Calculated properties

B11 TiAu [P4/nmm] by v2-sregTM → DOS within ~0.2 eV of EF 0.518 states/eV per atom, average band velocity magnitude at EF 4.258 10⁵ m/s
cubic InPdRhY [F-43m] by HSE06 → DOS within ~0.2 eV of EF 0.559 states/eV per atom, average band velocity magnitude at EF 5.802 10⁵ m/s, c11 112.3 GPa, c12 127.6 GPa, c44 48.99 GPa
tetragonal Al5CuLa [P4/mmm] by PBEsol → DOS within ~0.2 eV of EF 0.380 states/eV per atom, Voigt–Reuss–Hill shear modulus 45.19 GPa, Young's modulus E in the Hill approximation 113.5 GPa, c11 154.2 GPa, c12 32.96 GPa, c13 39.94 GPa
SrCaAuAl [Amm2] by HSE06 → DOS within ~0.2 eV of EF 0.685 states/eV per atom, average band velocity magnitude at EF 5.007 10⁵ m/s
tetragonal ordered Sr0.5Ca0.5RuGe [P4mm] by PBEsol → DOS within ~0.2 eV of EF 0.379 states/eV per atom, Voigt–Reuss–Hill shear modulus 36.35 GPa, Young's modulus E in the Hill approximation 89.81 GPa, c11 145.0 GPa, c12 44.03 GPa, c13 33.54 GPa
tetragonal AlAgZr [I4mm] by LDA → DOS within ~0.2 eV of EF 0.489 states/eV per atom, average band velocity magnitude at EF 4.376 10⁵ m/s
monoclinic Sn2Cu2Mg [C2/m] by MGGAC → DOS within ~0.2 eV of EF 0.277 states/eV per atom
tetragonal Zn2RuHf3 [P4/mmm] by PBEsol → DOS within ~0.2 eV of EF 0.367 states/eV per atom, Voigt–Reuss–Hill shear modulus 64.99 GPa, Young's modulus E in the Hill approximation 170.3 GPa, c11 226.6 GPa, c12 116.5 GPa, c13 121.4 GPa
tetragonal PbTe3 [P4/mmm] by SCAN (remark: doubtful) → DOS within ~0.2 eV of EF 0.407 states/eV per atom, average band velocity magnitude at EF 11.03 10⁵ m/s
AuCd-type PtNb by AM05 → DOS within ~0.2 eV of EF 0.857 states/eV per atom, average band velocity magnitude at EF 4.022 10⁵ m/s
cubic Nb2TaZr [Fm-3m] by HSE06 → DOS within ~0.2 eV of EF 1.274 states/eV per atom, average band velocity magnitude at EF 5.550 10⁵ m/s
orthorhombic CrNb5 [Cmmm], at 20 GPa by r2SCAN → DOS within ~0.2 eV of EF 1.102 states/eV per atom
monoclinic TiMoZr2Si4 [Pm] by HISS+SOC → DOS within ~0.2 eV of EF 0.332 states/eV per atom
rhombohedral Al4NiPtRh2 [R-3m], +4.5% shear strain between [1-100] and [0001] by HSEsol → DOS within ~0.2 eV of EF 0.286 states/eV per atom, E_strained − E_unstrained -5.938 meV per atom, stress in shear -0.927 GPa
rhombohedral Cu3Rh2 [R-3m], +1% biaxial strain in the (0001) plane by r2SCAN → DOS within ~0.2 eV of EF 0.869 states/eV per atom, E_strained − E_unstrained 3.133 meV per atom, mean in-plane normal stress in the tension-positive convention 3.704 GPa
La2C [P-3m1] by r2SCAN → DOS within ~0.2 eV of EF 0.650 states/eV per atom, average band velocity magnitude at EF 3.462 10⁵ m/s, Drude plasma energy ħω_p averaged over directions 2.960 eV, intraband plasma frequency ωp (E ∥ ab) 3.080 eV, Drude plasma energy ħω_p along the c axis 2.706 eV, ⟨ρλ⟩ (orientational average) 24.47 10⁻¹⁶ Ω m²
trigonal ZrHfO [P3m1] by r2SCAN → DOS within ~0.2 eV of EF 0.239 states/eV per atom, average band velocity magnitude at EF 6.483 10⁵ m/s
tetragonal Ba2SbBr [P4/mmm], on the lattice of Sr2SbBr by PBEsol → DOS within ~0.2 eV of EF 0.159 states/eV per atom, average band velocity magnitude at EF 3.900 10⁵ m/s
tetragonal CuIrY2C [P4/mmm] by LDA → DOS within ~0.2 eV of EF 0.313 states/eV per atom
tetragonal AlZrSe [P4/nmm] by PBEsol → DOS within ~0.2 eV of EF 0.493 states/eV per atom, c11 129.9 GPa, c12 144.5 GPa, c13 66.27 GPa, c33 160.9 GPa, c44 59.07 GPa
tetragonal ordered Hf0.75Ti0.25C [P4/mmm] by PBEsol → DOS within ~0.2 eV of EF 0.149 states/eV per atom, Voigt–Reuss–Hill shear modulus 187.6 GPa, Young's modulus E in the Hill approximation 449.9 GPa, c11 492.6 GPa, c12 148.4 GPa, c13 104.7 GPa
orthorhombic rhodium monophosphide [Pnma] by HSE06 → DOS within ~0.2 eV of EF 0.305 states/eV per atom
orthorhombic Zr2CN [Pmmn] by PBEsol → DOS within ~0.2 eV of EF 0.215 states/eV per atom
Ta2InC [R3m], on the lattice of Hf2InC by r²SCAN+rVV10 → DOS within ~0.2 eV of EF 0.397 states/eV per atom, average band velocity magnitude at EF 4.884 10⁵ m/s
tetragonal Pt4Mo [I4/m] by r2SCAN → DOS within ~0.2 eV of EF 0.875 states/eV per atom
tetragonal Ga4PtCu3 [P4/mmm], on the lattice of Ir3PtGa4 by vdW-DF2 → DOS within ~0.2 eV of EF 0.412 states/eV per atom
trigonal MoV5 [P-3m1] by WC → DOS within ~0.2 eV of EF 1.461 states/eV per atom
tetragonal Ga3RuFe2 [P4/mmm] by r2SCAN (remark: doubtful: it relaxed to a cell whose proportions differ from the given one's by over 8%) → DOS within ~0.2 eV of EF 0.589 states/eV per atom, spin polarisation near the Fermi level -51.01 %, Voigt–Reuss–Hill shear modulus 34.48 GPa, Young's modulus E in the Hill approximation 96.35 GPa, c11 187.0 GPa, c12 152.3 GPa
tetragonal FeTi4 [I4/m] by r2SCAN → DOS within ~0.2 eV of EF 1.213 states/eV per atom
orthorhombic MoVN2 [Pnnm] by PBEsol → DOS within ~0.2 eV of EF 0.476 states/eV per atom, Voigt–Reuss–Hill shear modulus 233.0 GPa, Young's modulus E in the Hill approximation 576.9 GPa, Poisson's ratio νH in the Hill approximation 0.238, aggregate compressional wave velocity VP 9.235 km s⁻¹, transverse acoustic velocity vT in polycrystalline form 5.415 km s⁻¹
trigonal Be3HgSe3Te [P3m1] by mTASK → DOS within ~0.2 eV of EF 0.333 states/eV per atom
orthorhombic CoYSi2 [Cmcm], on the lattice of LaCoSi2 by AM05+SOC → DOS within ~0.2 eV of EF 0.530 states/eV per atom, maximum local spin moment 0.452 μB, maximum absolute site-resolved orbital moment m_orb 0.023 μB